dinickel silicide in Pmmn, (010)-oriented surface, 9.4 Å thick film by PBEsol → specific surface energy 2.2 J/m²
Ca1 Ni2 O5 in Pmmn, (100)-oriented surface, 5.4 Å thick film by PET-OMat-S (machine-learned potential) → specific surface energy 0.7 J/m²
Br1 H1 In1 in C2/m, (001)-oriented surface, 4.5 Å thick film by HSE03 (remark: doubtful: it includes the strain energy of another functional's geometry) → specific surface energy 0.0 J/m²
As2 Ba1 Ca1 Cd1 in Cmc2_1, (010)-oriented surface, 8.8 Å thick film by HSE06 → specific surface energy 0.7 J/m²
Br2 Cl4 Cs2 Sn1 in I4/mmm, (100)-oriented surface, 15.0 Å thick film by PBEsol → specific surface energy 0.1 J/m²
MnSi2 in I4/mmm, (001) surface, 3.7 Å film by HSE06 (remark: doubtful: it includes the strain energy of another functional's geometry) → specific surface energy 1.3 J/m²
Ba3 Ca2 Sr1 in P4/mmm, (110)-oriented surface, 13.2 Å thick film by WC → specific surface energy 0.6 J/m²
K1 Li2 Sb1 in Pmmn, (010)-oriented surface, 14.0 Å thick film by r2SCAN → specific surface energy 0.4 J/m²
silver aluminate in I-42d, (110)-oriented surface, 5.2 Å thick film by HISS (remark: doubtful: it includes the strain energy of another functional's geometry) → specific surface energy 1.4 J/m²
Al1 Ni4 Zn1 Zr2 in P-3m1, (11-20)-oriented surface, 10.1 Å thick film by r2SCAN-L (remark: doubtful: it includes the strain energy of another functional's geometry) → specific surface energy 1.9 J/m²
Al1 Ir1 Ni1 Y2 in Imm2, (100)-oriented surface, 6.2 Å thick film by HSE06 (remark: doubtful: it includes the strain energy of another functional's geometry) → specific surface energy 1.5 J/m²
N5 Nb2 Zr3 in C2/m, (110)-oriented surface, 12.0 Å thick film by HSE12 (remark: doubtful: it includes the strain energy of another functional's geometry) → specific surface energy 2.3 J/m²